## Sc<sub>2</sub>Ti<sub>2</sub>O<sub>7</sub> (scandium titanium oxide) (C2/m, No. 12), -0.75% uniaxial strain along [100]
GGA-PBEsol results
remark: doubtful
effective mass of electrons: 2.89 m₀

## Al<sub>2</sub>B<sub>3</sub>N<sub>3</sub>P<sub>2</sub> (Cm, No. 8)
GGA-PBE results
effective mass of electrons: 0.46 m₀

## PbSrHfSnO<sub>6</sub> (Pmmm, No. 47), at 9 GPa
vdW-DF-cx results
remark: doubtful
effective mass of electrons: 0.51 m₀

## cubic potassium zinc trifluoride, -1% uniaxial strain along [001]
rSCAN results
effective mass of electrons: 0.46 m₀